Simulation summary

r2SCAN+rVV10 predicts that AsH3 adsorbed on monolayer WSe2 (freestanding) (molecular adsorption, coverage 0.66 nm⁻²) has a shortest nonbonded As···Se distance between adsorbate As and surface Se of 3.63 Å and a largest Δd(As-H) on adsorption of 0.003 Å.